DFT results

| compound | symmetry | case | method | remark | result |
|---|---|---|---|---|---|
| Sr<sub>2</sub>TiSnO<sub>6</sub> | I4/m, tetragonal | - | optB88-vdW | doubtful | hole effective mass m<sub>h</sub>* harmonically averaged over directions 1.874 m_0 |
| SiO<sub>2</sub> | C2/c, monoclinic | - | DFT (PBEsol) | doubtful | hole effective mass m<sub>h</sub>* harmonically averaged over directions 2.563 m_0 |
| PtZnO<sub>2</sub> | P4/nmm, tetragonal | - | rev-vdW-DF2 | doubtful | hole effective mass m<sub>h</sub>* harmonically averaged over directions 3.761 m_0 |
| Ge2SbScSe5 | P3m1 | - | rev-vdW-DF2 | - | hole effective mass m<sub>h</sub>* harmonically averaged over directions 0.789 m_0 |
| MgGeO3 | R32 | - | DFT (r2SCAN) | doubtful | hole effective mass m<sub>h</sub>* harmonically averaged over directions 2.540 m_0 |
| ScBa2NbO6 | Amm2 | - | RPBE | - | hole effective mass m<sub>h</sub>* harmonically averaged over directions 1.721 m_0 |
| Cd2SSe | Cm | - | DFT (PBEsol) | - | hole effective mass m<sub>h</sub>* harmonically averaged over directions 0.235 m_0 |
| RbKH<sub>4</sub>N<sub>2</sub> | Pm, monoclinic | +1.5% strain along [100], no Poisson relaxation | PBE+D3(BJ) | doubtful | hole effective mass m<sub>h</sub>* harmonically averaged over directions 1.568 m_0 |
| Zn<sub>3</sub>SSe<sub>2</sub> | Cmc2<sub>1</sub>, orthorhombic | (100)-plane biaxial strain: -1.5% | DFT (PBE) | - | hole effective mass m<sub>h</sub>* harmonically averaged over directions 0.347 m_0 |
| LaPb<sub>2</sub>TaO<sub>6</sub> | C2/m, monoclinic | +2.4% biaxial strain in (001), no Poisson relaxation | DFT (r2SCAN) | - | hole effective mass m<sub>h</sub>* harmonically averaged over directions 0.929 m_0; E<sub>strain</sub> 13.25 meV atom⁻¹; average of the two in-plane principal stresses (tension taken as positive) 5.783 GPa |
| SnGe<sub>2</sub>SiO<sub>8</sub> | C2/m, monoclinic | -1% axial strain in the [001] direction | DFT (PBEsol) | - | hole effective mass m<sub>h</sub>* harmonically averaged over directions 1.339 m_0; E<sub>strain</sub> 0.678 meV atom⁻¹; applied uniaxial stress (σ > 0 for tension) -1.984 GPa |
| Mg<sub>4</sub>GeSnO<sub>8</sub> | P2/m, monoclinic | in the unit cell of Mg<sub>4</sub>HfSnO<sub>8</sub> | DFT (r2SCAN) | - | hole effective mass m<sub>h</sub>* harmonically averaged over directions 1.801 m_0 |
| ZnHgSSe | P3m1 | at 0.5 GPa | DFT (PBE) | doubtful: the gap is so narrow that the bands may be inverted | hole effective mass m<sub>h</sub>* harmonically averaged over directions 0.081 m_0 |
| ordered MoSe<sub>1.5</sub>Te<sub>0.5</sub> | P3m1, trigonal | (0001)-plane biaxial strain: +1% | DFT (LDA) | - | hole effective mass m<sub>h</sub>* harmonically averaged over directions 1.011 m_0 |
| Ga<sub>2</sub>Al<sub>2</sub>AsSb<sub>3</sub> | R3m, rhombohedral | -2.25% strain along [0001], no Poisson relaxation | DFT (PBEsol) | - | hole effective mass m<sub>h</sub>* harmonically averaged over directions 0.113 m_0; E<sub>strain</sub> 4.941 meV atom⁻¹; applied uniaxial stress (σ > 0 for tension) -2.614 GPa |
| GeSi<sub>2</sub>O<sub>6</sub> | C2, monoclinic | - | DFT (PBE) | doubtful | hole effective mass m<sub>h</sub>* harmonically averaged over directions 3.423 m_0 |